Relaxed structures from a DFT study of C on P's site at the In core of the 90° Shockley partial in InP (F-43m)

They can include metastable forms and reference structures, such as a clean host or a free molecule. Learned potentials proposed many of the starting structures, and made any amorphous part.

The defect in the dipole's cell (CIn288P287, charge -1), relaxed in r2SCAN:
576
Lattice="20.4103 -20.5032 0.021 22.9027 20.5032 -0.0398 0 0 16.707" pbc="T T T"
P 11.415 -10.655 0.021
P 21.138 -7.267 0.001
P 28.303 -7.27 0
In 23.546 -6.402 -0.001
In 30.702 -6.436 0.022
P 30.783 -3.867 0.009
P 37.694 -3.93 -0.001
P 23.695 -3.839 -0.005
In 3.961 -2.964 0.01
P 3.602 -0.427 0.018
P 36.882 2.939 -0.007
P 22.071 2.989 -0.012
In 17.366 3.893 -0.007
In 24.487 3.868 -0.014
P 17.439 6.439 0.002
P 24.601 6.423 -0.007
P 31.885 6.368 0.038
In 19.828 7.28 -0.006
In 27.02 7.275 -0.001
In 34.308 7.265 -0.007
P 12.644 9.78 -0.015
P 19.842 9.832 0.002
P 27.056 9.835 -0.006
In 15.037 10.618 0.031
In 22.237 10.697 -0.01
In 29.473 10.705 0.006
P 22.187 13.254 -0.015
P 29.439 13.263 -0.017
In 17.391 14.024 -0.004
In 24.594 14.113 -0.023
P 24.453 16.665 -0.035
In 19.642 17.495 -0.031
In 31.869 3.788 0.112
P 15.005 13.17 0.087
In 14.502 0.585 0.192
In 33.186 -3.087 0.287
P 33.936 -0.615 0.901
In 12.003 0.583 1.465
P 36.008 -0.627 1.743
P 12.742 -3.711 1.918
In 12.665 -6.285 2.026
P 30.054 -0.497 2.006
In 25.387 0.447 1.99
In 40.874 0.448 2.032
P 11.416 3.039 2.009
In 6.758 3.862 2.005
In 13.777 3.934 2.042
In 9.06 7.266 2.022
In 23.229 17.518 2.05
P 22.871 20.066 2.026
P 17.633 -17.507 2.087
In 20.052 -16.656 2.087
P 19.918 -14.1 2.09
P 27.081 -14.083 2.06
In 15.034 -13.261 2.097
In 22.331 -13.259 2.081
P 15.036 -10.682 2.092
P 22.289 -10.697 2.085
P 29.447 -10.69 2.074
In 31.855 -9.908 2.086
In 17.465 -9.823 2.093
In 24.686 -9.827 2.089
In 10.212 -9.735 2.11
P 31.844 -7.366 2.092
P 17.516 -7.256 2.097
P 24.721 -7.269 2.086
P 10.219 -7.149 2.086
In 19.944 -6.407 2.091
In 27.12 -6.427 2.084
P 27.228 -3.865 2.075
P 5.226 -3.811 2.106
P 20.098 -3.845 2.094
In 36.516 -3.141 2.102
In 22.521 -2.969 2.078
In 29.623 -3.04 2.093
In 7.654 -2.895 2.12
In 15.266 -2.926 2.055
P 15.891 -0.439 2.108
P 22.947 -0.428 2.056
In 4.795 0.404 2.125
In 18.265 0.421 2.103
P 4.389 2.956 2.071
P 18.503 2.98 2.081
P 25.71 2.994 2.061
In 35.549 3.728 2.08
In 28.164 3.83 2.072
In 20.894 3.852 2.081
P 35.509 6.325 2.068
P 21.004 6.41 2.084
P 28.245 6.398 2.081
P 13.837 6.47 2.079
In 16.241 7.258 2.091
In 23.403 7.282 2.084
In 30.678 7.252 2.131
P 16.245 9.806 2.114
P 23.437 9.841 2.082
P 30.706 9.832 2.094
In 18.635 10.661 2.092
In 25.848 10.705 2.081
P 18.587 13.215 2.094
P 25.813 13.263 2.072
In 20.974 14.089 2.075
In 28.23 14.14 2.077
P 20.84 16.646 2.059
In 34.224 -6.544 2.221
P 7.253 -0.36 2.181
P 33.036 2.888 2.25
P 34.167 -4.003 2.408
In 32.356 0.419 2.65
P 12.315 -0.418 3.858
In 28.833 0.43 4.038
In 37.098 0.431 3.991
P 13.857 -7.178 4.148
In 11.638 -2.883 4.083
P 26.448 -0.439 4.129
P 39.577 -0.434 4.05
In 1.144 0.429 4.15
P 14.917 2.972 4.117
P 36.854 2.975 4.149
P 7.869 3.103 4.135
In 39.298 3.84 4.128
In 10.259 3.932 4.107
P 10.253 6.478 4.117
P 24.438 16.65 4.143
In 19.641 17.528 4.134
P 21.231 -17.523 4.182
In 23.636 -16.67 4.178
P 16.28 -14.103 4.179
P 23.509 -14.114 4.178
In 25.907 -13.267 4.166
In 18.704 -13.25 4.177
P 11.417 -10.666 4.19
P 18.678 -10.689 4.176
P 25.855 -10.71 4.172
In 28.25 -9.88 4.167
In 13.834 -9.76 4.171
In 21.095 -9.839 4.173
P 21.141 -7.278 4.173
P 28.249 -7.335 4.173
In 30.66 -6.597 4.186
In 16.308 -6.363 4.181
In 23.545 -6.407 4.172
In 9.031 -6.221 4.191
P 30.643 -4.071 4.165
P 37.705 -3.902 4.204
P 16.428 -3.8 4.186
P 23.686 -3.848 4.166
P 9.061 -3.619 4.194
In 3.944 -2.991 4.182
In 18.895 -2.967 4.176
In 26.091 -2.987 4.161
P 3.543 -0.451 4.178
P 19.358 -0.435 4.23
In 14.708 0.398 4.19
In 21.787 0.435 4.174
P 22.086 2.987 4.164
P 29.359 2.951 4.183
In 17.305 3.827 4.161
In 24.503 3.858 4.154
P 17.406 6.387 4.179
P 24.617 6.421 4.164
P 31.881 6.358 4.243
In 19.8 7.248 4.172
In 34.311 7.25 4.162
In 12.649 7.282 4.166
In 27.035 7.286 4.166
P 12.64 9.824 4.173
P 19.827 9.805 4.176
P 27.081 9.854 4.165
In 15.048 10.61 4.21
In 22.222 10.679 4.17
In 29.504 10.742 4.175
P 22.174 13.236 4.164
P 29.51 13.32 4.159
In 17.394 14.044 4.188
In 24.578 14.097 4.157
In 8.353 0.581 4.338
In 31.853 3.779 4.332
P 15.027 13.152 4.264
In 32.928 -3.126 4.487
P 32.258 -0.634 5.127
In 10.824 0.583 5.645
P 30.178 -0.631 5.949
P 36.133 -0.497 6.139
In 40.826 0.433 6.148
In 29.585 -3.126 6.239
In 25.358 0.46 6.245
P 11.423 3.033 6.173
In 20.886 3.839 6.248
In 13.812 3.85 6.221
In 28.13 3.859 6.244
P 13.832 6.41 6.237
In 9.064 7.269 6.22
P 25.804 13.246 6.244
In 20.972 14.095 6.249
In 28.221 14.112 6.242
P 20.834 16.655 6.226
In 23.226 17.523 6.228
P 22.853 20.073 6.195
P 17.603 -17.518 6.263
In 20.026 -16.665 6.268
P 19.905 -14.106 6.27
P 27.082 -14.075 6.274
In 22.317 -13.259 6.268
In 15.076 -13.219 6.269
P 15.052 -10.652 6.256
P 22.279 -10.698 6.267
P 29.449 -10.684 6.26
In 31.852 -9.883 6.287
In 10.218 -9.754 6.282
In 17.481 -9.814 6.264
In 24.68 -9.841 6.259
P 17.528 -7.254 6.256
P 24.708 -7.283 6.262
P 31.845 -7.34 6.299
P 10.228 -7.17 6.279
In 27.109 -6.455 6.264
In 19.953 -6.408 6.26
In 12.67 -6.294 6.263
P 20.104 -3.851 6.254
P 27.192 -3.899 6.261
P 5.204 -3.842 6.264
P 12.739 -3.712 6.267
In 22.526 -2.977 6.256
In 36.508 -3.047 6.276
In 7.615 -2.91 6.265
In 15.244 -2.912 6.298
P 7.007 -0.421 6.316
P 22.952 -0.438 6.261
In 4.633 0.417 6.298
In 18.116 0.428 6.306
P 4.38 2.976 6.258
P 18.482 2.975 6.254
P 25.691 3.005 6.253
In 6.756 3.873 6.259
In 35.643 3.852 6.28
P 20.999 6.4 6.258
P 28.234 6.418 6.263
P 35.557 6.413 6.255
In 16.225 7.241 6.269
In 23.402 7.269 6.251
In 30.665 7.274 6.307
P 16.24 9.792 6.296
P 23.434 9.828 6.256
P 30.702 9.845 6.271
In 18.633 10.646 6.265
In 25.846 10.688 6.253
P 18.593 13.199 6.266
In 34.236 -6.531 6.367
P 15.657 -0.375 6.414
P 33.222 2.944 6.432
P 34.192 -3.986 6.485
In 33.851 0.468 6.821
P 10.565 -0.438 8.024
In 29.13 0.438 8.192
In 37.37 0.407 8.176
In 28.276 -9.83 8.347
P 13.891 -7.224 8.331
P 16.48 -3.839 8.347
P 23.695 -3.839 8.347
In 18.925 -2.988 8.35
In 26.101 -2.962 8.342
In 11.266 -2.902 8.261
P 19.361 -0.453 8.345
P 26.644 -0.432 8.26
P 39.758 -0.449 8.289
In 21.763 0.44 8.329
P 36.882 2.94 8.348
P 7.927 2.979 8.332
P 22.071 2.989 8.342
P 29.394 2.98 8.312
P 14.997 3.104 8.333
In 10.286 3.887 8.273
In 17.371 3.897 8.347
In 24.487 3.867 8.34
In 39.301 3.853 8.328
P 10.251 6.438 8.301
P 24.6 6.422 8.347
In 12.651 7.242 8.325
In 19.83 7.281 8.348
In 34.308 7.266 8.349
P 12.647 9.787 8.339
P 27.055 9.831 8.348
In 22.237 10.695 8.344
P 22.184 13.252 8.339
P 29.441 13.252 8.341
In 24.59 14.109 8.334
P 24.455 16.663 8.316
In 19.641 17.497 8.323
P 21.221 -17.525 8.358
In 23.624 -16.669 8.368
P 16.283 -14.09 8.363
P 23.513 -14.107 8.358
In 18.708 -13.241 8.363
In 25.9 -13.219 8.352
P 11.414 -10.654 8.382
P 18.676 -10.679 8.358
P 25.874 -10.664 8.351
In 13.843 -9.792 8.353
In 21.094 -9.831 8.358
P 21.138 -7.268 8.355
P 28.303 -7.271 8.355
In 8.951 -6.353 8.375
In 16.332 -6.393 8.35
In 23.546 -6.402 8.351
In 30.702 -6.436 8.376
P 30.783 -3.867 8.363
P 37.694 -3.928 8.353
P 8.846 -3.802 8.373
In 3.969 -2.98 8.363
P 3.538 -0.445 8.418
In 1.118 0.423 8.36
In 8.179 0.402 8.423
P 17.44 6.442 8.357
P 31.885 6.367 8.394
In 27.02 7.271 8.354
P 19.841 9.833 8.357
In 15.04 10.622 8.384
In 29.474 10.694 8.362
P 15.006 13.173 8.441
In 17.392 14.025 8.35
In 14.533 0.589 8.546
In 31.87 3.788 8.467
In 33.185 -3.087 8.641
P 33.936 -0.615 9.254
In 12.04 0.595 9.81
P 36.008 -0.627 10.098
P 12.744 -3.709 10.289
In 25.387 0.447 10.344
P 17.633 -17.507 10.446
P 19.918 -14.1 10.448
P 27.082 -14.084 10.426
P 15.037 -10.683 10.447
P 22.289 -10.696 10.443
P 29.447 -10.692 10.431
In 31.855 -9.908 10.442
In 17.466 -9.823 10.448
In 24.685 -9.826 10.439
P 31.844 -7.367 10.446
P 24.72 -7.268 10.437
In 19.944 -6.407 10.445
In 27.12 -6.426 10.438
In 12.666 -6.285 10.386
P 27.228 -3.865 10.428
P 20.099 -3.845 10.45
In 22.522 -2.969 10.432
In 29.623 -3.04 10.447
In 15.269 -2.925 10.414
P 30.053 -0.497 10.359
P 22.947 -0.427 10.411
In 40.874 0.448 10.403
P 4.39 2.955 10.425
P 11.421 3.039 10.363
P 18.504 2.98 10.435
P 25.71 2.995 10.416
In 35.549 3.728 10.435
In 28.164 3.831 10.426
In 6.758 3.862 10.416
In 13.78 3.938 10.4
In 20.895 3.853 10.436
P 35.509 6.325 10.424
P 21.005 6.41 10.439
P 28.245 6.398 10.436
P 13.838 6.473 10.433
In 9.061 7.264 10.388
In 16.242 7.26 10.446
In 23.404 7.282 10.438
P 23.438 9.841 10.436
In 18.635 10.662 10.447
In 25.849 10.705 10.436
P 18.587 13.216 10.448
P 25.814 13.263 10.426
In 20.975 14.09 10.431
In 28.231 14.139 10.432
P 20.84 16.646 10.411
In 23.229 17.519 10.404
P 22.873 20.067 10.423
In 20.052 -16.656 10.457
In 15.035 -13.262 10.453
In 22.33 -13.259 10.453
In 10.213 -9.734 10.477
P 17.517 -7.257 10.452
P 10.22 -7.148 10.475
P 5.224 -3.812 10.462
In 36.516 -3.141 10.456
In 7.649 -2.892 10.507
P 15.894 -0.438 10.473
In 4.796 0.402 10.491
In 18.267 0.422 10.46
In 30.679 7.253 10.487
P 16.245 9.807 10.468
P 30.707 9.833 10.453
In 34.224 -6.544 10.575
P 33.036 2.888 10.605
P 7.252 -0.361 10.663
P 34.167 -4.003 10.762
In 32.356 0.419 11.003
P 12.288 -0.405 12.203
In 37.096 0.431 12.348
In 11.601 -2.868 12.438
P 39.573 -0.436 12.412
In 28.833 0.431 12.392
P 21.247 -17.525 12.54
P 16.28 -14.103 12.534
P 23.515 -14.136 12.538
In 18.705 -13.25 12.534
In 25.9 -13.255 12.522
P 18.679 -10.689 12.531
P 25.853 -10.701 12.525
In 28.251 -9.88 12.523
In 13.835 -9.758 12.526
In 21.095 -9.838 12.53
P 21.141 -7.277 12.528
P 28.249 -7.335 12.527
P 13.858 -7.176 12.505
In 30.66 -6.597 12.54
In 16.308 -6.361 12.536
In 23.545 -6.406 12.524
P 30.643 -4.071 12.519
P 16.428 -3.799 12.543
P 23.687 -3.848 12.519
In 3.936 -2.975 12.538
In 18.894 -2.966 12.531
In 26.091 -2.987 12.514
P 26.448 -0.439 12.483
In 1.2 0.43 12.533
In 14.686 0.398 12.547
In 21.787 0.436 12.53
P 7.858 3.037 12.524
P 14.917 2.972 12.473
P 22.087 2.988 12.518
P 29.359 2.951 12.537
P 36.854 2.974 12.504
In 17.304 3.826 12.515
In 39.298 3.84 12.486
In 10.237 3.89 12.471
In 24.503 3.86 12.508
P 10.247 6.446 12.473
P 17.407 6.387 12.533
P 24.618 6.424 12.518
In 19.8 7.249 12.526
In 12.638 7.269 12.521
In 27.037 7.292 12.521
In 34.311 7.25 12.519
P 12.636 9.815 12.527
P 19.829 9.806 12.53
P 27.084 9.86 12.52
In 22.224 10.681 12.525
In 29.505 10.756 12.532
P 22.178 13.238 12.518
P 29.513 13.335 12.516
In 17.393 14.042 12.542
In 24.583 14.101 12.514
P 24.436 16.652 12.493
In 19.641 17.527 12.488
In 23.668 -16.702 12.568
P 11.419 -10.666 12.551
In 9.018 -6.165 12.568
P 37.705 -3.904 12.558
P 9.027 -3.561 12.603
P 3.608 -0.435 12.579
P 19.358 -0.434 12.588
P 31.881 6.359 12.598
In 15.044 10.606 12.564
P 15.025 13.148 12.617
In 31.853 3.78 12.686
In 32.929 -3.126 12.841
In 8.181 0.481 12.996
P 32.256 -0.634 13.481
In 10.787 0.573 14.004
P 30.178 -0.631 14.302
P 36.127 -0.5 14.491
In 40.837 0.434 14.502
P 11.428 3.016 14.529
P 22.864 20.073 14.549
P 17.609 -17.517 14.616
In 20.036 -16.669 14.621
P 19.909 -14.109 14.624
P 27.08 -14.05 14.625
In 22.324 -13.266 14.622
In 15.076 -13.218 14.622
P 15.054 -10.652 14.61
P 22.28 -10.703 14.62
P 29.451 -10.688 14.613
In 31.853 -9.884 14.641
In 17.482 -9.813 14.617
In 24.677 -9.836 14.612
In 10.215 -9.74 14.636
P 17.529 -7.254 14.609
P 24.707 -7.279 14.616
P 10.224 -7.156 14.633
In 27.109 -6.454 14.618
In 19.954 -6.406 14.614
In 12.664 -6.281 14.615
P 27.192 -3.898 14.614
P 5.212 -3.791 14.618
P 20.105 -3.85 14.607
P 12.726 -3.702 14.616
In 29.585 -3.126 14.592
In 22.527 -2.977 14.61
In 36.509 -3.049 14.63
In 7.522 -2.582 14.629
P 22.954 -0.438 14.615
In 25.359 0.462 14.599
P 4.423 2.878 14.611
P 18.481 2.975 14.608
P 25.691 3.006 14.607
In 20.885 3.84 14.602
In 6.742 3.906 14.609
In 13.807 3.85 14.576
In 28.13 3.861 14.598
In 35.642 3.851 14.633
P 13.83 6.409 14.591
P 21.002 6.402 14.611
P 28.235 6.421 14.616
P 35.558 6.411 14.608
In 16.223 7.24 14.623
In 9.069 7.264 14.573
In 23.405 7.275 14.605
P 16.24 9.791 14.65
P 23.441 9.836 14.609
P 30.703 9.851 14.625
In 18.632 10.646 14.619
In 25.852 10.705 14.606
P 18.594 13.199 14.62
P 25.822 13.265 14.598
In 20.974 14.096 14.602
In 28.238 14.163 14.596
P 20.836 16.654 14.58
In 23.228 17.525 14.582
P 31.845 -7.341 14.652
In 34.236 -6.533 14.721
In 15.23 -2.909 14.65
C 7.036 -0.418 14.694
In 4.971 0.279 14.652
In 18.105 0.429 14.659
In 30.666 7.28 14.661
P 34.192 -3.987 14.838
P 15.644 -0.373 14.768
P 33.221 2.944 14.785
In 33.848 0.468 15.175
P 10.527 -0.436 16.393
In 8.044 0.306 16.521
In 29.13 0.438 16.545
In 37.368 0.406 16.524
In 11.238 -2.886 16.604
P 39.753 -0.452 16.633
P 26.644 -0.432 16.613
P 7.909 2.933 16.647
In 10.26 3.854 16.618
P 21.237 -17.527 16.707
In 23.655 -16.702 16.683
P 16.283 -14.09 16.715
P 23.52 -14.129 16.704
In 18.708 -13.241 16.712
In 25.893 -13.208 16.702
P 18.677 -10.679 16.711
P 25.872 -10.655 16.704
In 13.843 -9.789 16.704
In 21.094 -9.83 16.708
In 28.277 -9.829 16.698
P 13.89 -7.221 16.678
In 16.331 -6.391 16.702
In 8.934 -6.301 16.707
P 8.805 -3.752 16.664
P 16.478 -3.838 16.695
In 18.923 -2.987 16.701
In 26.101 -2.961 16.695
P 19.358 -0.452 16.695
In 1.174 0.423 16.686
In 21.762 0.44 16.681
P 29.393 2.98 16.665
P 14.992 3.096 16.686
In 39.301 3.853 16.678
P 10.246 6.414 16.653
In 12.643 7.232 16.678
